Simulation summary

Q: What does DFT-r2SCAN give for HfMn2Ga5 (I4/mmm) (remark: metallic, and in good metals electrons carry most of the heat)?
A: The K/G is 1.44, the longitudinal sound velocity vL is 4.70 km/s, the S-wave velocity VS is 2.82 km/s, the average speed of sound is 3.12 km/s, the Debye temp. is 374 K and the glass limit of κ_lat is 0.93 W m-1 K-1.

Q: What does DFT-r2SCAN give for orthorhombic MgGaAl (Pnma, No. 62) (remark: metallic, and in good metals electrons carry most of the heat)?
A: The K/G is 2.28, the longitudinal sound velocity vL is 5.40 km/s, the S-wave velocity VS is 2.84 km/s, the average speed of sound is 3.17 km/s, the Debye temp. is 359 K and the glass limit of κ_lat is 0.89 W m-1 K-1.

Task: estimate the r²SCAN+U result for Ni(VO)2(PO4)2 (P21/c).
Answer: K/G 1.59, longitudinal sound velocity vL 7.00 km/s, S-wave velocity VS 4.09 km/s, average speed of sound 4.54 km/s, Debye temp. 603 K and glass limit of κ_lat 1.7 W m-1 K-1

Task: estimate the DFT-r2SCAN result for trigonal Hf3IrZn2 (P-3m1, No. 164) (remark: metallic, and in good metals electrons carry most of the heat).
Answer: K/G 4.68, longitudinal sound velocity vL 3.81 km/s, S-wave velocity VS 1.55 km/s, average speed of sound 1.76 km/s, Debye temp. 201 K and glass limit of κ_lat 0.57 W m-1 K-1

Q: What does DFT-r2SCAN give for orthorhombic Ca2Rh4IrB4 (Fmmm, No. 69) (remark: metallic, and in good metals electrons carry most of the heat)?
A: The K/G is 1.96, the longitudinal sound velocity vL is 6.19 km/s, the S-wave velocity VS is 3.41 km/s, the average speed of sound is 3.80 km/s, the Debye temp. is 474 K and the glass limit of κ_lat is 1.3 W m-1 K-1.

Q: What does DFT-r2SCAN give for tetragonal SrPd4As2 (P42/mnm, No. 136) (remark: metallic, and in good metals electrons carry most of the heat)?
A: The K/G is 2.81, the longitudinal sound velocity vL is 4.49 km/s, the S-wave velocity VS is 2.21 km/s, the average speed of sound is 2.48 km/s, the Debye temp. is 282 K and the glass limit of κ_lat is 0.72 W m-1 K-1.

Task: estimate the DFT-r2SCAN result for monoclinic Mg4In2Ga3 (C2/m, No. 12) (remark: metallic, and in good metals electrons carry most of the heat).
Answer: K/G 4.02, longitudinal sound velocity vL 3.73 km/s, S-wave velocity VS 1.61 km/s, average speed of sound 1.82 km/s, Debye temp. 198 K and glass limit of κ_lat 0.52 W m-1 K-1

Q: What does DFT-r2SCAN give for monoclinic Mg6Pt5Zn (P2/m, No. 10) (remark: metallic, and in good metals electrons carry most of the heat)?
A: The K/G is 2.29, the longitudinal sound velocity vL is 4.18 km/s, the S-wave velocity VS is 2.20 km/s, the average speed of sound is 2.46 km/s, the Debye temp. is 292 K and the glass limit of κ_lat is 0.76 W m-1 K-1.